AgGa₂AsTe₂ (I4̄m2, tetragonal)
functional: r²SCAN
theoretical bandgap: 0.21 eV

MgNb₂S₄ (Pnnm, orthorhombic)
functional: r²SCAN+rVV10
theoretical bandgap: 0.62 eV

(100)-oriented RbSrSb surface (P4/nmm, tetragonal), d_slab = 8.4 Å
functional: TM
theoretical bandgap: 0.69 eV

SnHgS2 (P-1), (001) surface, 9.2 Å film
functional: GGA-PBEsol
theoretical bandgap: 0.20 eV

Y₂CuGa (P4/mmm, tetragonal)
functional: HSE
theoretical bandgap: 0.00 eV

(100)-oriented LaNi₂SnP surface (P4/nmm, tetragonal), d_slab = 8.5 Å
functional: HSE
theoretical bandgap: 0.00 eV

(101̄1)-oriented Zr₅C₄ surface (R3̄m, rhombohedral), d_slab = 5.7 Å
functional: r²SCAN
theoretical bandgap: 0.00 eV

YScSe2 (R3m), (11-20) surface, 3.8 Å film
functional: GGA-PBEsol
theoretical bandgap: 0.00 eV

TaRh2Al (P4/mmm), (110) surface, 6.1 Å film
functional: HSE03
theoretical bandgap: 0.00 eV

(110)-oriented Ta₃WMo surface (C2/m, monoclinic), d_slab = 8.6 Å
functional: HSE
theoretical bandgap: 0.00 eV

(112̄0)-oriented Ti₃CrN₄ surface (R3̄m, rhombohedral), d_slab = 5.9 Å
functional: HSE
theoretical bandgap: 0.00 eV

(100)-oriented HfNb₂B₄ surface (Immm, orthorhombic), d_slab = 7.9 Å
functional: HSEsol
theoretical bandgap: 0.00 eV

(101)-oriented Y₅CuGa₄ surface (P4/mmm, tetragonal), d_slab = 10.2 Å
functional: HSE
theoretical bandgap: 0.00 eV

Ta9Nb2 (C2/m), (100) surface, 7.7 Å film
functional: GGA-PBEsol
theoretical bandgap: 0.00 eV

Zr₄AsS₅ (C2/m, monoclinic)
functional: optB86b-vdW
theoretical bandgap: 0.00 eV

(112̄0)-oriented Hf₂ZrVN₄ surface (R3m, rhombohedral), d_slab = 7.9 Å
functional: HSE
theoretical bandgap: 0.00 eV

Zr₃Ti₃Ge₂P (P6̄2m, hexagonal)
functional: mBEEF
theoretical bandgap: 0.00 eV

(101̄0)-oriented Pb₂Sn₂SeTe₃ surface (R3̄m, rhombohedral), d_slab = 3.8 Å
functional: GGA-PBEsol
theoretical bandgap: 0.00 eV

Sn2Si5C (Cm), (010) surface, 3.9 Å film
functional: HISS
theoretical bandgap: 0.98 eV

Li6VSbO8 (P2)
functional: LAK
theoretical bandgap: 2.81 eV

YbHCl (P4/nmm)
functional: HSE
remark: doubtful: two programs disagree under PBEsol
theoretical bandgap: 2.76 eV

W6Mo (I4/mmm)
functional: MS-PBEl
theoretical bandgap: 0.00 eV

RuCoNiAl (I4̄m2, tetragonal)
functional: PBEsol+DMFT
theoretical bandgap: 0.00 eV

cubic SRO
functional: GGA-PBEsol
theoretical bandgap: 0.00 eV
measured: SrRuO3 (phase not stated): band gap 0 eV (metallic, no gap)

Ta₄CN₃ (P6̄m2, hexagonal)
functional: HSE
theoretical bandgap: 0.00 eV

NbNi₂Al₅ (I4/mmm, tetragonal)
functional: HSE
theoretical bandgap: 0.00 eV

(001)-oriented YWN₃ surface (Cmcm, orthorhombic), d_slab = 12.0 Å
functional: HSE
theoretical bandgap: 2.44 eV

Pb2SnBr6 (C2/m)
functional: GW (G0W0 from r²SCAN)
theoretical bandgap: 2.98 eV

ScTiCo₄Ga₆ (Amm2, orthorhombic)
functional: HSE
theoretical bandgap: 0.00 eV

Cs₃RbPd₂H₄ (Amm2, orthorhombic)
functional: r²SCAN
theoretical bandgap: 1.37 eV

Hf6PtP2 (P-62m), (10-10) surface, 6.3 Å film
functional: WC
theoretical bandgap: 0.00 eV

ThAu₂In, thin film exposing the (110) face, thickness of about 12 Å, with substitution of the outermost Au by Hg
functional: HSEsol
theoretical bandgap: 0.00 eV